Calculated properties

According to r²SCAN on HSE06 geometries, a F_O-Ti_Hf pair in baddeleyite-type hafnium oxide (charge 0, spin 1/2, on the O site with 3 Hf at a mean 2.08 Å, about C1 symmetry, nucleus: O with 1 Ti at 2.12 Å and 3 Hf at 2.12 to 2.22 Å, 2.12 Å from the atom with the most spin) has a ¹⁷O quadrupolar coupling constant CQ of -1.00 MHz and a spin-up minus spin-down electron count in the atom's Voronoi cell of 0.010 electrons.
According to r²SCAN+rVV10 on rescaled r²SCAN geometries, a Br_i center in cobalt monosilicide (CoSi) in P2_13 (lowest-energy site, Br coordinated by 3 Co and 3 Si, host Co pushed off lattice sites, Br from HBr with H2 released) (remark: not checked against measurements; the small cell strains the interstitial, raising its energy) has a heat of solution without zero-point correction of 11.57 eV and an energy of solution corrected for zero-point vibrations using r2SCAN frequencies of 11.58 eV.
According to HISS, O_i near the a-HfO2/a-Al2O3 interface (a-HfO2, 3.2 Å from interface 2, neighbours 1 Al + 1 Hf + 1 O at q = +2, 1 Al + 2 Hf at q = -2) (remark: one site in one model; a metastable level in HSE06; its depth differs with its charge; the same calculation in HSE06 missed its lab check) has a (-1/-2) charge transition level above the VBM of amorphous HfO2 of 1.86 eV.
According to ωB97M-V//ωB97X-D3(BJ), gaseous VO(OEt)2 (name: diethoxooxovanadium) (remark: not checked against measurements) has an EA_ad of 1.30 eV.
At the binary-encounter-Bethe (BEB) theory on G0W0 levels//ωB97X-D3(BJ) level, gaseous H2NCH2CH2NH2 (name: ethylenediamine) (remark: not checked against measurements) shows a Maxwellian-averaged ionization rate coefficient at an electron temperature of 2 eV of 3e-16 m³/s, a Maxwellian-averaged ionization rate coefficient at an electron temperature of 3 eV of 2.3e-15 m³/s, a Maxwellian-averaged ionization rate coefficient at an electron temperature of 5 eV of 1.5e-14 m³/s and a Maxwellian-averaged ionization rate coefficient at an electron temperature of 10 eV of 7.7e-14 m³/s.
According to ωB97M-V/SMD//B3LYP-D4 with no outer waters, [B(C2H4NO2)(OH)2](aq) + C2H5NO2 ⇌ [B(C2H4NO2)(C2H5NO2)(OH)2](aq) (ligand, in any protonation state: glycinate) (remark: not checked against measurements, and ωB97M-V/SMD's mean absolute error on binding constants is 9.3 log units) has a log10 equilibrium constant (25 °C) of -4.8 and a standard reaction Gibbs energy at 25 °C of 27.4 kJ/mol.
According to r²SCAN-D4//ωB97X-D3(BJ), the gas-phase protolysis Ta(CH3O)Cl4 + CH3OH → Ta(CH3O)2Cl3 + HCl (remark: the same calculation in ωB97M-V missed its lab check on activation energies) has an enthalpic barrier at 298 K from infinitely separated reactants along the singlet reaction path of -22.2 kJ/mol.
According to RPBE on r²SCAN geometries, an extra Sb atom in amorphous W64B20N16 (relaxed from the largest voids, mean over sites) (remark: not checked against measurements; a learned potential made the glass; the glass settled further at some sites) has an E_sol vs. bulk Sb of 2.34 eV.
At the HSE06 ΔSCF on r²SCAN+rVV10 geometries level, a Si atom (in C5H16NSi2; bonded to N and 3 C) of reacted SiMe3(NHSiMe3) (split into C5H16NSi2 (on Al and N) and CH3 (on Al)) on clean (10-10) surface of AlN (θ = 0.59 nm⁻²) (remark: its lab check passed, but had no case like this; other products may be lower) shows a Si 2p3/2 core-level binding energy (CLBE, from the surface's pre-adsorption vacuum level, aligned to one measured peak) of 106.16 eV.
According to DD-PBE0 on HSE06 geometries, B on Si's site next to interstitial Na in alpha-quartz SiO2 in P3221 (charge +1, spin 1/2, about C1 symmetry, nucleus: O with 2 Si at 1.60 to 1.62 Å, 2.5 Å from the atom with the most spin) (remark: not fully relaxed) has a ¹⁷O A_iso of -17.8 MHz, an electron–nuclear dipolar coupling constant T for ¹⁷O (A∥ = A_iso + 2T) of -8.07 MHz, a ¹⁷O quadrupolar coupling constant CQ of -5.13 MHz and a spin-up minus spin-down electron count in the atom's Voronoi cell of 0.040 electrons.
According to HSE06, a B_Ga-Li_Ga pair in alpha-gallium nitride (M_tot = 0 μ_B at q = 0, M_tot = 1 μ_B at q = -1) (remark: the same atoms are lower as another defect; a lower electronic state was found; the carrier changes its orbital on the way; one vibration describes it poorly; from an extrapolated curve; such barriers missed their lab check, and real ones can be far lower) has a classical activation energy for electron capture at charge 0, from the CC diagram of 0.14 eV.
At the r2SCAN level, an O atom (neighbours Ga at 1.90 Å (which has 4 O), Zn at 1.96 Å (4 O), Ga at 1.97 Å (4 O), Zn at 2.12 Å (5 O); 3.67 Å from the defect) at interstitial H (charge -1; as H on metal; nearest metals Zn at 1.6 Å, Ga at 1.7 Å, Zn at 3.0 Å, Ga at 3.2 Å and In at 3.3 Å) in amorphous InGaZnO4 cooled from the melt at 3 K/ps (remark: such values missed their lab check; a learned potential made the glass; usually not the lowest form at this charge) shows a ¹⁷O quadrupolar coupling constant C_Q of 2.35 MHz and an asymmetry parameter of the nuclear quadrupole interaction of 0.16.
At the r2SCAN level, Sc-doped m-HfO2 (P21/c), 6.25 cat% Sc, with 1.56% compensating O vacancies (in-plane cell vectors of the polar phase's (111) plane scaled by +1% biaxial strain, own orientation of lowest energy, one special quasi-random Hf30Sc2O63 cell) (remark: not checked against measurements) shows a film energy relative to the polar orthorhombic phase (Pca2_1) film of 24.5 meV per formula unit.
According to r2SCAN, the (111) facet of lithium fluoride (LiF) in Fm-3m (relaxed 1×1 slab with Li and F terminations, thickness 16.1 Å, interlayer spacing at the cut 1.15 Å, outermost Li of the Li-terminated surface) (remark: a lower structure may be missing; may depend on the slab's thickness) has an outward relaxation relative to the bulk-terminated position of -0.09 angstrom, an in-plane displacement from the bulk position of 0.00 angstrom, a q_Bader of 0.76 e, a closest Li-F contact of 1.913 angstrom and a site-resolved magnetic moment of 0.01 μB.
At the transition-state theory with Eckart tunneling on PW6B95-D3(BJ)//ωB97X-D3(BJ) level, HfI4 + SiH2Cl2 → Hf(SiHCl2)I3 + HI (silylation, gas phase) (remark: not checked against measurements) shows a base-10 logarithm of the limiting high-pressure rate constant k∞ in cm³ molecule⁻¹ s⁻¹ at 100 °C of -36.5, a base-10 logarithm of the limiting high-pressure rate constant k∞ in cm³ molecule⁻¹ s⁻¹ at 200 °C of -31.8, a base-10 logarithm of the limiting high-pressure rate constant k∞ in cm³ molecule⁻¹ s⁻¹ at 300 °C of -28.7 and a base-10 logarithm of the limiting high-pressure rate constant k∞ in cm³ molecule⁻¹ s⁻¹ at 400 °C of -26.5.
At the HISS level, O_i near the a-Al2O3/a-In3GaZn2O8 interface (a-Al2O3 at 2.3 Å from interface 1, charge state +2: 2 O, charge state -2: 1 Al + 1 In + 1 Zn) (remark: one site in one model; the glass itself may hold the carrier; not converged with the cell's size; its depth differs with its charge; the same calculation in HSE06 missed its lab check) shows a (+2/+1) charge transition level above the VBM of amorphous In3GaZn2O8 of 0.94 eV.